DFT results

With DD-RSH-CAM with spin-orbit coupling, we obtain for Tl3PO4 in #173 a computed excess of the least direct gap over the band gap by DD-RSH-CAM of 0.41 eV. Calculations on Mg5Ba5Li4K6H30 in #1 with DD-RSH-CAM with spin-orbit coupling yield a computed excess of the least direct gap over the band gap by DD-RSH-CAM of 0.04 eV. Calculations on Mg3Sr2Se5 in #12 with DD-RSH-CAM with spin-orbit coupling yield a computed excess of the least direct gap over the band gap by DD-RSH-CAM of 0.00 eV. With DD-RSH-CAM with spin-orbit coupling, we obtain for Mg2Ba3K2H12 in #166 a computed excess of the least direct gap over the band gap by DD-RSH-CAM of 0.05 eV. Calculations on NbZrBaRbO6 in #131 with DD-RSH-CAM with spin-orbit coupling yield a computed excess of the least direct gap over the band gap by DD-RSH-CAM of 0.00 eV. With DD-RSH-CAM with spin-orbit coupling, we obtain for WSr3O6 in #148 a computed excess of the least direct gap over the band gap by DD-RSH-CAM of 0.00 eV. With DD-RSH-CAM with spin-orbit coupling, we obtain for Sr4Li4Sb3As in #6 a computed excess of the least direct gap over the band gap by DD-RSH-CAM of 0.00 eV. With DD-RSH-CAM, we obtain for KDySiO4 in Pnma (remark: 4f levels left out) a computed excess of the least direct gap over the band gap by DD-RSH-CAM of 0.07 eV. Calculations on rutile SnO2 in P42/mnm with DD-RSH-CAM with spin-orbit coupling yield a computed excess of the least direct gap over the band gap by DD-RSH-CAM of 0.00 eV. Calculations on Bi4Se3S3 in Pmc21 with DD-RSH-CAM with spin-orbit coupling yield a computed excess of the least direct gap over the band gap by DD-RSH-CAM of 0.01 eV. With DD-RSH-CAM with spin-orbit coupling, we obtain for GeTe in P63mc a computed excess of the least direct gap over the band gap by DD-RSH-CAM of 0.63 eV. Calculations on WZnO4 in #13 with DD-RSH-CAM with spin-orbit coupling yield a computed excess of the least direct gap over the band gap by DD-RSH-CAM of 0.02 eV. Calculations on GaLiO2 in #62 with DD-RSH-CAM with spin-orbit coupling yield a computed excess of the least direct gap over the band gap by DD-RSH-CAM of 0.04 eV. With DD-RSH-CAM with spin-orbit coupling, we obtain for AlCdSbS in #160 a computed excess of the least direct gap over the band gap by DD-RSH-CAM of 0.00 eV. With DD-RSH-CAM with spin-orbit coupling, we obtain for MgCaCs2Cl6 in #225 a computed excess of the least direct gap over the band gap by DD-RSH-CAM of 0.00 eV. With DD-RSH-CAM with spin-orbit coupling, we obtain for Ag2Sr2SeSF2 in #99 a computed excess of the least direct gap over the band gap by DD-RSH-CAM of 0.00 eV. Calculations on HfRaN2 in #122 with DD-RSH-CAM with spin-orbit coupling yield a computed excess of the least direct gap over the band gap by DD-RSH-CAM of 0.00 eV. Calculations on cristobalite-type PON in #24 with DD-RSH-CAM yield a computed excess of the least direct gap over the band gap by DD-RSH-CAM of 0.56 eV. Calculations on YBiO3 in R-3 with DD-RSH-CAM with spin-orbit coupling yield a computed excess of the least direct gap over the band gap by DD-RSH-CAM of 0.08 eV. With DD-RSH-CAM with spin-orbit coupling, we obtain for Y7Bi3O10Cl10 in Pm a computed excess of the least direct gap over the band gap by DD-RSH-CAM of 0.04 eV. Calculations on ZrAcO2N in #62 with DD-RSH-CAM with spin-orbit coupling yield a computed excess of the least direct gap over the band gap by DD-RSH-CAM of 0.00 eV. With DD-RSH-CAM with spin-orbit coupling, we obtain for WTeSe in #186 a computed excess of the least direct gap over the band gap by DD-RSH-CAM of 0.30 eV. With DD-RSH-CAM with spin-orbit coupling, we obtain for orthorhombic InS in #58 a computed excess of the least direct gap over the band gap by DD-RSH-CAM of 0.57 eV. With DD-RSH-CAM with spin-orbit coupling, we obtain for WBi2O6 in #12 a computed excess of the least direct gap over the band gap by DD-RSH-CAM of 0.18 eV. Calculations on Al3SbTe3 in #160 with DD-RSH-CAM with spin-orbit coupling yield a computed excess of the least direct gap over the band gap by DD-RSH-CAM of 0.02 eV. With DD-RSH-CAM with spin-orbit coupling, we obtain for TaScYb2O6 in #14 a computed excess of the least direct gap over the band gap by DD-RSH-CAM of 0.00 eV. Calculations on Zn4GeTe5 in #82 with DD-RSH-CAM with spin-orbit coupling yield a computed excess of the least direct gap over the band gap by DD-RSH-CAM of 0.33 eV. Calculations on GaCu2BTe4 in #82 with DD-RSH-CAM with spin-orbit coupling yield a computed excess of the least direct gap over the band gap by DD-RSH-CAM of 0.47 eV. With DD-RSH-CAM, we obtain for MgSO4 in Pnma a computed excess of the least direct gap over the band gap by DD-RSH-CAM of 0.06 eV. With DD-RSH-CAM with spin-orbit coupling, we obtain for spinel CdY2Se4 a computed excess of the least direct gap over the band gap by DD-RSH-CAM of 0.00 eV. Calculations on Cu2Ta4O11 in C2/c with DD-RSH-CAM with spin-orbit coupling yield a computed excess of the least direct gap over the band gap by DD-RSH-CAM of 0.29 eV. Calculations on Mg13Ti3O14 in Pm-3m with DD-RSH-CAM yield a computed excess of the least direct gap over the band gap by DD-RSH-CAM of 0.00 eV.